formula; case; theory; remark; result
vacant O site in amorphous InGaZnO4 (270 K/ps quench); 168-atom sample no. 3, Fermi level at the conduction band minimum, against ½O2; DD-PBE0; "a learned potential made the glass; not checked against measurements"; "defect formation energy at the lowest-energy site, q = +2 3.24 eV; defect formation energy at the lowest-energy site, q = 0 2.04 eV"
amorphous SiO2 surface with an OH density of 4.1 nm⁻²; "reaction O-H* + HfCl4 → O-HfCl3* + HCl at a full inhibitor layer of trimethoxy(phenyl)silane (bound by SiPh(OMe)3 + H* → SiC8H11O2* + CH4O; 2.1 per nm²), 1.45 nm² cell, gas at 10 Pa"; transition-state theory on optB88-vdW//r2SCAN+rVV10; "not checked against measurements; one patch of a glass that a learned potential made; the slab has a lower form; with estimated vibrations"; "log10(net TOF / s⁻¹) at 150 °C, without competing reactions 4.1; log10(net TOF / s⁻¹) at 250 °C, without competing reactions 4.1; log10(net TOF / s⁻¹) at 350 °C, without competing reactions 3.9"